We ran OFR2 on Y3Te2S2 [C2/m] and found that its average DOS within approximately ±0.2 eV of the Fermi level is 0.269 states/eV per atom.

When a (110) thin film of RhIrW2 (~8 Å thick, outermost Rh replaced by Co) is calculated with r²SCAN (remark: doubtful: the cell isn't fully relaxed), the average DOS within approximately ±0.2 eV of the Fermi level is 0.731 states/eV per atom, the spin polarization P close to the Fermi level is 5.17 % and the maximum local spin moment is 1.731 Bohr magnetons.

We ran GGA-PBEsol on the (001) facet of Ni5Co6Fe [Immm] (film 5.2 angstroms in thickness) and found that its average DOS within approximately ±0.2 eV of the Fermi level is 1.508 states/eV per atom, its spin polarization P close to the Fermi level is -81.10 % and its maximum local spin moment is 2.493 Bohr magnetons.

When the (11-20) surface of CaScCu2Ge2 [P-3m1] (8.4 Å film) is calculated with r²SCAN, the average DOS within approximately ±0.2 eV of the Fermi level is 0.432 states/eV per atom.

We ran r²SCAN on the (010) surface of HfNb2P [Cmcm] (14.7 Å film) and found that its average DOS within approximately ±0.2 eV of the Fermi level is 0.621 states/eV per atom.

When a two-dimensional structure of SnW2TaS8 [Cm] (2 ML) is calculated with HSE06+D3(BJ), the average DOS within approximately ±0.2 eV of the Fermi level is 0.194 states/eV per atom.

We ran GGA-PBEsol on the (101) facet of BiCu3Ba2O6 [P4/mmm] (film 11.0 angstroms in thickness) and found that its average DOS within approximately ±0.2 eV of the Fermi level is 0.434 states/eV per atom.

We ran GGA-PBEsol on a (001) film of Pt3AgCu8 (about 13 Å thick ({111} on the underlying cubic axes), with Ir for the outermost Cu) (remark: doubtful: the cells may differ in a second way, such as a distortion that only some of them made, so their differences needn't come from the stated change) and found that its average DOS within approximately ±0.2 eV of the Fermi level is 0.702 states/eV per atom.